Calculated properties

Q: What does DFT-r2SCAN give for Na3BrI2 (space group Cc, monoclinic) (P1 ordering, 56% unlike pairs) (remark: doubtful: it includes the strain energy of another functional's geometry)?
A: The energy relative to the Imm2 order is -0.590 meV/atom.

Task: estimate the vdW-DF-C09 result for InSbTe3 (space group Cmm2, orthorhombic) (remark: doubtful: it includes the strain energy of another functional's geometry).
Answer: energy relative to the Cmc21 order 21.11 meV/atom

Task: estimate the DFT-PBEsol result for CoCsS2 (space group Immm, orthorhombic) (under biaxial strain of -2.25% in the (100) plane, other dimensions fixed).
Answer: calculated band gap 0.00 eV

Task: estimate the HSE06+D3 result for ordered Sb2S1.5SeTe0.5 (space group P3m1, trigonal) (+1.5% strain along the [1-100] axis, no transverse cell relaxation).
Answer: calculated smallest direct gap 0.777 eV, energy relative to the unstrained cell 1.350 meV/atom and uniaxial stress, positive in tension 1.049 GPa

Q: What does DFT-r2SCAN give for TaMg2N3 (space group C2/m, monoclinic)?
A: The volume is 10.4 Å³/atom.

Task: estimate the DFT-HSE06 result for AlHgNO (space group Pmma, orthorhombic).
Answer: calculated band gap 3.24 eV

Q: What does DFT-HSE06 give for AgAlGeO4 (space group I-4) (-2.4% biaxial strain in the (001) plane)?
A: The calculated band gap is 2.20 eV.

Q: What does DFT-r2SCAN give for GaInMg5Ca (space group C2/c, monoclinic) (remark: doubtful: the k-mesh, or the interpolation on it, may be too coarse)?
A: The volume is 23.6 Å³/atom.